Crystal  Method  Remark  Result
Pd3Sn on β-Ga2O3(100)  r2SCAN with HSE06 band edges  this method failed its lab check  n-type barrier height 0.50 eV; p-type barrier height 3.69 eV
Cu<sub>3</sub>Au(111)–LaAlO<sub>3</sub>(10−14) interface  r2SCAN+rVV10  this method failed a lab check: a work of adhesion's change between two substrates  interface separation energy 1.12 J m⁻²; work of adhesion W<sub>ad</sub> (at most 2γ_metal) 1.12 J m⁻²; equilibrium wetting angle θ<sub>eq</sub> 108 degrees
P2/c InTaO4(110) on Fm-3m ZrO2(110)  r2SCAN+rVV10  -  work of separation per unit area 3.02 J m⁻²; shortest nearest-neighbor distance across the interface 2.00 angstrom; interface dipole potential 1.29 eV
InGaP<sub>2</sub>(001) contacted by Pd<sub>3</sub>P  DFT (r2SCAN)  -  γ<sub>int</sub> 0.66 J m⁻²
Zn(0001) on top of YVO<sub>4</sub>(100)  r2SCAN+rVV10  this method failed a lab check: work of separation  work of separation per unit area 0.50 J m⁻²
La<sub>2</sub>Si<sub>2</sub>O<sub>7</sub>(011)/YScO<sub>3</sub>(100) interface  r2SCAN+rVV10 with HSE06 band edges  -  hole barrier from La<sub>2</sub>Si<sub>2</sub>O<sub>7</sub> into YScO<sub>3</sub> -0.11 eV; electron barrier from YScO<sub>3</sub> into La<sub>2</sub>Si<sub>2</sub>O<sub>7</sub> 0.53 eV
CuPd(110)–MoN(10−10) interface  r2SCAN+rVV10  -  interface separation energy 2.49 J m⁻²; work of adhesion W<sub>ad</sub> (at most 2γ_metal) 2.49 J m⁻²; equilibrium wetting angle θ<sub>eq</sub> 74 degrees; interfacial separation 1.84 angstrom
cubic CdS(111)A/WS<sub>2</sub>(0001) interface  r2SCAN+rVV10 with HSE06 band edges  -  hole barrier from CdS into WS<sub>2</sub> -0.18 eV; electron barrier from WS<sub>2</sub> into CdS 0.43 eV